| Formula | Space group | System | Method | Remark | Result |
|---|---|---|---|---|---|
| bixbyite indium oxide | - | interstitial O next to Zr at the In position, net charge +1, at the In lattice position having 6 O atoms 2.13 to 2.23 Å away | r2SCAN | - | Bader charge of O (one atom 3.1 Å from the defect's centre) -1.32 e; Bader charge of In (one atom 3.2 Å from the defect's centre) 1.95 e; Bader charge of In (one atom 3.4 Å from the defect's centre) 1.94 e; Bader charge of O (one atom 3.5 Å from the defect's centre) -1.28 e; Bader charge of O (mean over 2 atoms 3.6 Å from the defect's centre) -1.27 e; Bader charge of In (one atom 3.6 Å from the defect's centre) 1.95 e |
| monoclinic IGZO | P2/m, #10 | Ga vacancy defect next to Sn at the In position, Ga and Zn ordered in rows, charge -2, on the In site with 6 O at 2.17 to 2.23 Å, atom: O with 1 Ga at 1.81 Å and 2 Zn at 1.89 to 2.00 Å, 2.2 Å from the defect | r2SCAN | - | Bader charge of O (ground state) -1.27 e; change in the Bader charge of O (from the perfect crystal) 0.03 e |
| hydroxylated monoclinic HfO2(-111), with 2.3 terminal OH and 2.3 bridging OH per nm² | - | surface O atom (bonded to Hf, and to Hf of the adsorbate; accepting an H bond from O; 0.1 Å above the adsorbate-free surface's top heavy atom) beside the adsorbed product of the step O-H* + Hf(MeCp)2Me(OMe) → O-Hf(MeCp)2Me* + MeOH, coverage 0.76 per nm² | r2SCAN on r2SCAN+rVV10 geometries | the product may have lower forms | Bader charge of O (ground state) -1.26 e; Bader charge of O (with the core hole, counting its charge) -0.76 e |
| β-Si3N4(0001) slab terminated by 6.0 NH2 and 6.0 NH per square nanometer of surface | - | O atom (in C4H8O; bonded to C, and to Si of the surface) of reacted butanal (turned into C4H10NO (with NH2 from the slab, on Si)), adsorbed at an areal density of 0.67/nm² | r2SCAN on r2SCAN+rVV10 geometries | other products may be lower | Bader charge of O (ground state) -1.40 e; Bader charge of O (with the core hole, counting its charge) -0.80 e; adsorbate's gain of Bader electrons with the core hole (which overstates the charge transfer) 0.30 |
| m-phase ZrO2(010) film between TiN(001) contacts with 5.5 added oxygen atoms per square nanometer | - | O atom (bonded to 1 Ti at 2.01 Å and 3 Zr at 2.30 to 2.48 Å; 4.0 Å from the defect's centre; 2.1 Å into the monoclinic ZrO2(010) from the electrode's outer plane) at an O vacancy (2.0 Å into the monoclinic ZrO2(010) from the electrode's outer plane) in a stack | r2SCAN | one small model of the interface; includes a wider rearrangement of the stack; atoms move off their sites; the defect has rebonded away from its first site | Bader charge of O (ground state) -1.33 e; gain of electrons on the atom with a core hole (in the bands within about 1 eV of the Fermi level) 0.00 |
| amorphous Al2O3 with 7.2 OH per nm² | - | surface O atom (bonded to 2 H and Al; donating an H bond to O; 0.7 Å below the adsorbate-free surface's top heavy atom) beside reacted HF (split into F (on Al) and H (on O)), coverage 0.90 per nm² | r2SCAN on r2SCAN+rVV10 geometries | one small patch, and a learned potential made the glass; the surface is metastable, as it has a lower form; other products may be lower | Bader charge of O (ground state) -1.44 e; Bader charge of O (with the core hole, counting its charge) -0.90 e |
| alpha-quartz SiO2 | P3221 | F on O's site next to a vacancy of Si, charge -1 | r2SCAN | - | Bader charge of O (one atom 1.9 Å from the defect's centre) -1.59 e; Bader charge of O (one atom 2.3 Å from the defect's centre) -0.76 e; Bader charge of O (one atom 2.6 Å from the defect's centre) -0.84 e; Bader charge of Si (one atom 2.7 Å from the defect's centre) 3.19 e; Bader charge of Si (one atom 2.8 Å from the defect's centre) 3.24 e; Bader charge of O (mean over 2 atoms 2.9 Å from the defect's centre) -1.62 e |
| cubic yttrium oxide | Ia-3, #206 | F at the O position, charge +1, atom: O with 4 Y at 2.18 to 2.35 Å, 4.6 Å from the defect | r2SCAN | - | Bader charge of O (ground state) -1.45 e; change in the Bader charge of O (from the perfect crystal) 0.02 e |
| β-Ga2O3 | C2/m | S on O's site, charge 0, on the O site with 3 Ga at 1.84 to 1.94 Å | r2SCAN | - | Bader charge of O (mean over 2 atoms 3.2 Å from the defect's centre) -1.29 e |
| monoclinic zirconia | P21/c, #14 | Pt at the Zr position, charge -2, atom: O with 3 Zr at 2.04 to 2.16 Å, 3.1 Å from the defect | r2SCAN | - | Bader charge of O (ground state) -1.30 e; change in the Bader charge of O (from the perfect crystal) 0.06 e |
| amorphous HfO2 between TiN(001) electrodes with 5.2 more O per nm² | - | O atom (bonded to 1 B at 1.38 Å and 2 Hf at 2.15 to 2.26 Å; bonded to the added B; 3.5 Å into the amorphous HfO2 from the electrode's outer plane) at interstitial B (2.4 Å into the amorphous HfO2 from the electrode's outer plane) in a stack | r2SCAN | one small model of the interface; the stack has a lower, rebuilt form; includes a wider rearrangement of the stack | Bader charge of O (ground state) -1.54 e; gain of electrons on the atom with a core hole (in the bands within about 1 eV of the Fermi level) 0.00 |
| rhombohedral LaAlO3 | R-3c | F on O's site, charge +1, atom: O with 2 Al at 1.82 to 1.89 Å and 4 La at 2.53 to 2.88 Å, 3.8 Å from the defect | r2SCAN | - | Bader charge of O (ground state) -1.57 e; change in the Bader charge of O (from the perfect crystal) -0.02 e |
| bare hexagonal La2O3(0001) | - | surface O atom (bonded to 3 La, and to Hf of the adsorbate; 0.5 Å above the adsorbate-free surface's top heavy atom) beside the adsorbed product of the step Hf(NMe2)4 → Hf(NMe2)3* + NMe2*, coverage 0.83 per nm² | r2SCAN on r2SCAN+rVV10 geometries | the product may have lower forms | Bader charge of O (ground state) -1.38 e |
| monoclinic HfO2(010) between Pt(111) electrodes | - | O atom (bonded to 4 Hf at 2.13 to 2.31 Å; 4.2 Å into the monoclinic HfO2(010) from the electrode's outer plane) in a stack | r2SCAN | one small model of the interface | Bader charge of O (ground state) -1.35 e; gain of electrons on the atom with a core hole (in the bands within about 1 eV of the Fermi level) 0.00 |
| bare RuAl(110) | - | O atom (bonded to Al and 2 Ru of the surface) of adsorbed atomic O, coverage 1.00 per nm² | r2SCAN on r2SCAN+rVV10 geometries | - | Bader charge of O (ground state) -1.16 e; Bader charge of O (with the core hole, counting its charge) -0.80 e; adsorbate's gain of Bader electrons with the core hole (which overstates the charge transfer) 0.64 |
| Mo(110)-(2×1) with 0.5 ML of O in threefold hollow sites | - | O atom (bonded to C, and to 2 Mo of the surface) of intact adsorbed tricarbonyl(2,3-dimethylbutadiene)ruthenium, adsorbed at an areal density of 0.89/nm² | r2SCAN on r2SCAN+rVV10 geometries | at best metastable, as a reacted form is lower | Bader charge of O (ground state) -1.13 e; Bader charge of O (with the core hole, counting its charge) -0.75 e; adsorbate's gain of Bader electrons with the core hole (which overstates the charge transfer) 0.82 |
| monoclinic HZO | Pc, #7 | Pt at the Hf position, polar orthorhombic phase, Hf and Zr in alternate (001) planes, charge 0, atom: O with 1 Pt at 2.00 Å and 2 Zr at 2.04 to 2.21 Å, 2.0 Å from the defect | r2SCAN | - | Bader charge of O (ground state) -1.12 e; change in the Bader charge of O (from the perfect crystal) 0.20 e |
| bare Si(100), with buckled dimers (p(2×2)) | - | O atom (in C6H15O3Si; bonded to C and Si; one of 2 alike) of reacted Si(OEt)4 (split into C6H15O3Si (on Si) and C2H5O (on Si)), coverage 0.85 per nm² | r2SCAN on r2SCAN+rVV10 geometries | other products may be lower | Bader charge of O (ground state) -1.40 e; Bader charge of O (with the core hole, counting its charge) -0.80 e; adsorbate's gain of Bader electrons with the core hole (which overstates the charge transfer) 0.25 |
| hydroxylated wurtzite ZnO(0001), with 5.6 bridging OH per nm² | - | surface O atom (bonded to H and Zn, and to Al of the adsorbate; donating an H bond to O; 0.6 Å above the adsorbate-free surface's top heavy atom; one of 2 alike) beside reacted AlMe2Cl (split into C2H6Al (on O) and Cl (on Zn)), coverage 0.92 per nm² | r2SCAN on r2SCAN+rVV10 geometries | the slab has an unscreened polarization field; other products may be lower | Bader charge of O (ground state) -1.46 e; Bader charge of O (with the core hole, counting its charge) -0.94 e; range of the initial-state O 1s shifts over the like atoms (highest less lowest) 0.13 eV |
| monoclinic HfO2(001) between TaN(001) electrodes | - | O atom (bonded to 4 Hf at 2.16 to 2.30 Å; 4.6 Å into the monoclinic HfO2(001) from the electrode's outer plane) in a stack | r2SCAN | one small model of the interface; the stack has a lower, rebuilt form | Bader charge of O (ground state) -1.38 e; gain of electrons on the atom with a core hole (in the bands within about 1 eV of the Fermi level) 0.00 |
| α-quartz GeO2 | P3121 | S on O's site, charge 0, atom: O with 2 Ge at 1.75 Å, 3.0 Å from the defect | r2SCAN | - | Bader charge of O (ground state) -1.27 e; change in the Bader charge of O (from the perfect crystal) -0.01 e |
| bare anatase-phase TiO2 (101) substrate | - | O atom (in ClMoO2; bonded to Mo, and to Ti of the surface) of the adsorbed product of the step MoO2Cl2 → MoO2Cl* + Cl*, adsorbed at an areal density of 0.86/nm² | r2SCAN on r2SCAN+rVV10 geometries | the product may have lower forms | Bader charge of O (ground state) -0.94 e; Bader charge of O (with the core hole, counting its charge) -0.62 e; adsorbate's gain of Bader electrons with the core hole (which overstates the charge transfer) 0.34 |
| a-HfO2/a-SiO2 between TiN(001) electrodes with 1.7 extra O atoms per nm² | - | O atom (bonded to 4 Hf at 2.08 to 2.49 Å; 3.6 Å from the defect's centre; 4.1 Å into the amorphous HfO2 from the electrode's outer plane) at interstitial N (2.1 Å into the amorphous HfO2 from the electrode's outer plane) in a stack | r2SCAN | one small model of the interface; includes a wider rearrangement of the stack | Bader charge of O (ground state) -1.36 e; gain of electrons on the atom with a core hole (in the bands within about 1 eV of the Fermi level) 0.00 |